Calculated properties

[PET-OMAD-S (machine-learned potential)] C2 N2 Ta1 Ti3 in #166, +1.5% equibiaxial strain in (10-10): strain energy = 6.864 meV/atom, mean in-plane normal stress in the tension-positive convention = 7.337 GPa
[LDA] In4 S1 Se1 Te2 in #160, +0.75% equibiaxial strain in (0001): strain energy = 0.687 meV/atom, mean in-plane normal stress in the tension-positive convention = 0.484 GPa
[PBEsol] Cs1 H5 O8 P2 in #2, +3% equibiaxial strain in (100): strain energy = 1.033 meV/atom, mean in-plane normal stress in the tension-positive convention = 0.663 GPa
[EAM (force field)] intermetallic Au8Ag3 in #12, -1.5% equibiaxial strain in (001): strain energy = 3.198 meV/atom, mean in-plane normal stress in the tension-positive convention = -2.081 GPa